Simulation summary

formula & symmetry & case & functional & remark & surface energy [J/m2] & expt. \\
\hline
zinc-blende ZnSe & F-43m & (110) surface, 12.0 Å film & MACE-MPA-0+D3(BJ) (machine-learned potential) & - & 0.56 & surface energy 0.6 J/m² ((110) face, fracture energy, fracture experiments) \\
indium gallium nitride InGaN$_{2}$ & P3m1 & (11$\bar{2}$0) surface plane, film 5.0 angstroms in thickness & PBE+D4 & doubtful: it includes the strain energy of another functional's geometry & 1.72 & - \\